InGaZnO4 [P2/m], Al on Ga's site next to N on O's site, Ga and Zn ordered in rows, charge +2, C1 but nearly Cs symmetry, atom: the defect's Al, with 4 O and 1 N as neighbours
functional: r2SCAN
remark: the defect has a further local mode, which wasn't calculated
single-atom (Einstein) wavenumber (stiffest axis, with all other atoms held): 561 cm-1
single-atom (Einstein) wavenumber (middle axis, with all other atoms held): 528 cm-1
single-atom (Einstein) wavenumber (softest axis, with all other atoms held): 428 cm-1

TaRhTe4 [Pmn21], crystal structure from r²SCAN, cell edges a, b, c in order of increasing length
functional: HSE06
remark: without dispersion, so weakly bound layers or chains may lie too far apart; its Fermi surface is small, so slight doping could change this greatly; this method found a gap on its coarse mesh, which may be false
mean Fermi velocity: 3.21 ×10⁵ m/s

the gas-phase reaction OCHCHCO → OCCHCO + H
functional: a collision-limit estimate on ωB97M-V//PBE0-D3(BJ) with Lindemann falloff
remark: not checked against measurements
log10 of an upper bound on the rate constant in s⁻¹ (300 °C, in 100 Pa of N2): -17.2

polar orthorhombic Pca2₁ ZrO2 with Y on an Zr site paired with a vacant O site at the 180° domain wall on (010), tetragonal mode preserved across the wall, polar layers in registry, q = +1, defect pair at (0, 0, 0) and (0.25, -0.25, 0.25) in the nonpolar parent cell, 3-fold coordinated O site, one pair per 54 Å² of wall
functional: r2SCAN+rVV10
remark: not checked against measurements; the defect's form is only metastable; the wall slides freely from some places; uncorrected for its images' field, which can attract the wall
binding energy to the wall (positive if they attract): 0.453 eV